Calculated properties

amorphous HfO2 with 6.7 OH per nm², surface Hf atom (bonded to 6 O, and to F of the adsorbate; 3.1 Å below the adsorbate-free surface's top heavy atom) beside reacted ClF3 (split into ClF (with no bond to the surface) and 2 × F (on Hf)), coverage 0.84 per nm² / r2SCAN ΔSCF on r2SCAN+rVV10 geometries (remark: its lab check passed, but had no case like this; one small patch, and a learned potential made the glass; its calibration, in a metal, may not carry over; other products may be lower; less sure for a transition metal in a compound) / Hf 4f7/2 XPS peak position on a binding-energy scale zeroed at the adsorbate-free surface's vacuum level and calibrated with one measured line: 20.81 eV
dehydrated amorphous SiO2 surface exposing strained silicon atoms and bearing 1.4 free OH groups per square nanometer, Hf atom (bonded to 4 I, and to O of the surface) of intact adsorbed HfI4, θ = 0.69 nm⁻² / HSE06 ΔSCF on r2SCAN+rVV10 geometries (remark: its lab check passed, but had no case like this; one small patch, and a learned potential made the glass; the surface is metastable, as it has a lower form; its calibration, in a metal, may not carry over; at best metastable, as a reacted form is lower; less sure for a transition metal in a compound) / Hf 4f7/2 XPS peak position on a binding-energy scale zeroed at the adsorbate-free surface's vacuum level and calibrated with one measured line: 22.84 eV